Calculated properties

Q: What does r2SCAN+rVV10 give for the MoO₃(100) (Pnma)/GeTe(100) (Fm3̄m) interface?
A: The work of separation is 0.47 J/m², the shortest distance across is 1.89 Å and the interface dipole is 2.24 eV.

Task: estimate the r2SCAN+rVV10 result for a bilayer with PtTeSe on top of ZrSSe.
Answer: binding energy 14.49 meV/Å², spacing 3.371 Å and interface dipole -0.042 eV

Task: estimate the r2SCAN+rVV10 with HSE06 band edges result for a Ga(010) contact to monolayer GaSe (remark: this method failed a lab check: a barrier's change between two contacts, against spectra).
Answer: electron barrier 1.026 eV and hole barrier 1.962 eV

Q: What does r2SCAN+rVV10 give for the AlGaN₂(100) (Pmc2₁) [wurtzite (11-20)]/ZrO₂(110) (Fm3̄m) interface?
A: The work of separation is 2.02 J/m², the shortest distance across is 1.76 Å and the interface dipole is 1.87 eV.

Task: estimate the r2SCAN+rVV10 with HSE06 band edges result for GeS(100) (Pnma)/Bi₂O₃(010) (P2₁/c).
Answer: valence offset (film less substrate) 1.95 eV

Task: estimate the r2SCAN+rVV10 result for Ce(001) on KBr(110) (rock salt structure) (remark: this method failed a lab check: a work of adhesion's change between two substrates).
Answer: work of separation 0.36 J/m², work of adhesion (at most twice the metal's surface energy) 0.36 J/m² and contact angle 139 degrees

Task: estimate the r2SCAN+rVV10 result for the SrTiO₃(100) (Pm3̄m)/CaMg₂Sb₂(0001) (P3̄m1) interface.
Answer: work of separation 1.32 J/m², shortest distance across 2.04 Å and interface dipole -0.08 eV

Task: estimate the r2SCAN with HSE06 band edges result for the interface between PtSb and InP(110) (remark: this method failed its lab check).
Answer: electron barrier 0.41 eV and hole barrier 0.92 eV

Task: estimate the r2SCAN+rVV10 result for the Mo(110)–α-cristobalite-structured SiO₂(111) interface.
Answer: spacing 1.37 Å

Q: What does r2SCAN+rVV10 with HSE06 band edges give for Im-3m Ta(100) on Pnnm RuSb2(101) (remark: this method failed a lab check: a barrier's change between two metals on one substrate)?
A: The electron barrier is 0.45 eV and the hole barrier is 0.07 eV.

Task: estimate the r2SCAN+rVV10 result for F-43m InAs(110) on I-42d CuGaSe2(101).
Answer: work of separation 0.70 J/m², shortest distance across 2.29 Å and interface dipole -0.17 eV

Task: estimate the r2SCAN+rVV10 with HSE06 band edges result for Pm-3m ScPt(111) on P-3m1 ThCu2P2(0001) (remark: this method failed a lab check: a barrier's change between two metals on one substrate).
Answer: electron barrier -0.02 eV and hole barrier 0.37 eV

Q: What does r2SCAN+rVV10 give for the RuAl(110)–W-terminated W₂B(001) interface?
A: The work of separation is 5.35 J/m², the work of adhesion (at most twice the metal's surface energy) is 5.35 J/m², the contact angle is 11 degrees and the spacing is 2.29 Å.

Task: estimate the DFT (r2SCAN) result for W in place of Ti at the interface of TiC(111) on 4H-SiC(000-1) (3.05×10¹⁴ per cm²) (remark: an idealized interface; this method failed its lab check on Si and Ge).
Answer: segregation energy (from the interior of TiC) 0.27 eV and shift of the electron barrier (doped less clean) 0.12 eV

Task: estimate the r2SCAN+rVV10 with HSE06 band edges result for Fm-3m Na2Se(110) on Pnma Sb2S3(100).
Answer: valence offset (film less substrate) -0.17 eV and conduction offset (film less substrate) 0.99 eV

Q: What does r2SCAN+rVV10 give for the Al₂O₃(100) (C2/m)/ZnCr₂O₄(100) (Fd3̄m) interface?
A: The shortest distance across is 1.89 Å and the interface dipole is 0.52 eV.

Task: estimate the r2SCAN+rVV10 with HSE06 band edges result for a MoSi₂(110) contact to monolayer α-In₂Se₃ (tetrahedral In down) (remark: the sheet didn't stay whole; this method failed a lab check: a barrier's change between two contacts, against spectra).
Answer: electron barrier 0.255 eV and hole barrier 1.282 eV

Q: What does DFT (r2SCAN) give for a-Al₂O₃ covered by crystalline Hf₃AlC₄, with 2 interfacial O atoms per nm² (remark: a learned potential made the glass; this method failed its lab check)?
A: The effective work function is 3.511 eV.

Q: What does r2SCAN with HSE06 band edges give for the interface between α-FeSi₂ and Si(001), with interfacial Pt (remark: this method failed its lab check)?
A: The electron barrier is 0.80 eV and the hole barrier is 0.32 eV.

Q: What does r2SCAN+rVV10 give for the Ni₂Si(101) (Pnma)/SrCuAs(112̄0) (P6₃/mmc) interface (remark: this method failed a lab check: work of separation)?
A: The work of separation is 2.05 J/m².

Task: estimate the DFT (r2SCAN) result for a-Al₂O₃ covered by Al₃Ir (remark: a learned potential made the glass).
Answer: work function of the parted electrode 4.120 eV and unrelaxed work of separation 1.707 J/m²

Q: What does r2SCAN+rVV10 give for the Zr₅Ge₃(101̄0) (P6₃/mcm)/Sn(100) (I4₁/amd) interface?
A: The work of separation is 2.64 J/m², the shortest distance across is 2.90 Å and the contact potential is -0.57 eV.

Q: What does r2SCAN+rVV10 give for the PdTe(0001) (P6₃/mmc)/CaGe₂O₅(101̄) (P1̄) interface (remark: this method failed a lab check: work of separation)?
A: The work of separation is 0.56 J/m².

Q: What does r2SCAN+rVV10 give for the W(100) (Pm3̄n)/RbI(100) (Fm3̄m) interface (remark: this method failed a lab check: work of separation)?
A: The work of separation is 0.88 J/m².

Q: What does r2SCAN with HSE06 band edges give for crystalline MoTiC2 on amorphous HfO2 with 7 O/nm² between them (remark: a learned potential made the glass; doubtful)?
A: The hole barrier is 3.765 eV.

Q: What does r2SCAN+rVV10 give for the Au(111)–V₂C(110) interface?
A: The work of separation is 3.08 J/m², the work of adhesion (at most twice the metal's surface energy) is 2.45 J/m², the contact angle is 0 degrees and the spacing is 1.80 Å.

Q: What does DFT (r2SCAN) give for a-ZrO₂ covered by crystalline Ir₃W, with 7 interfacial O atoms per nm² (remark: a learned potential made the glass)?
A: The work function of the parted electrode is 6.429 eV and the unrelaxed work of separation is 2.769 J/m².

Q: What does r2SCAN+rVV10 give for a Re(101̄0) contact to monolayer Bi₂Te₃ (remark: the sheet didn't stay whole)?
A: The unrelaxed work of separation is 3.428 J/m², the spacing is 1.908 Å, the work function of the contact is 4.844 eV and the change of vacuum level on adding the sheet is -0.270 eV.

Task: estimate the r2SCAN+rVV10 result for I-4 InPS4(100) on Pa-3 SrN2O6(111).
Answer: work of separation 0.28 J/m², shortest distance across 2.33 Å and interface dipole 0.22 eV

Q: What does DFT (r2SCAN) give for the interface between YRh and InAlAs₂(001)?
A: The interface energy is -0.25 J/m².

Task: estimate the r2SCAN+rVV10 with HSE06 band edges result for Cu₂CdGeTe₄(001) (I4̄2m)/BaCeO₃(010) (Pnma).
Answer: valence offset (film less substrate) 1.56 eV and conduction offset (film less substrate) -1.81 eV

Task: estimate the r2SCAN+rVV10 result for Fm-3m Al(110) on R-3c LaAlO3(10-14).
Answer: shortest distance across 1.77 Å and interface dipole 0.31 eV